Simulation summary

formula, symmetry, lab value, functional, result
monoclinic HfSiP₂N₆, C2/c, -, HSE, computed minimum vertical gap between the valence and conduction bands 4.20 eV
monoclinic Ba₂LaBiO₆, P2₁/c, "Ba2LaBiO6 (monoclinic double perovskite, C2/m): optical gap 1.77 eV (powder, diffuse reflectance)", HSE, computed minimum vertical gap between the valence and conduction bands 3.76 eV
triclinic Rb₂AgP₃S₉, P1, -, HSEsol, computed minimum vertical gap between the valence and conduction bands 3.67 eV; theoretical density 2.51 g cm⁻³; energy above the convex hull of competing phases 13 meV/atom
Li2V3F8, R-3m, -, r²SCAN+rVV10, computed minimum vertical gap between the valence and conduction bands 2.33 eV
monoclinic LiGaSi₂O₆, C2/c, -, HSE, computed minimum vertical gap between the valence and conduction bands 6.67 eV
orthorhombic K₂PdSe₂, Immm, -, HSE, computed minimum vertical gap between the valence and conduction bands 2.37 eV
NaLu(CO3)2, C2/c, -, PBE0, computed minimum vertical gap between the valence and conduction bands 7.04 eV; theoretical density 4.40 g cm⁻³; energy above the convex hull of competing phases 7 meV/atom
cubic K₂LiCoH₆, Fm-3m, -, HSE, computed minimum vertical gap between the valence and conduction bands 4.12 eV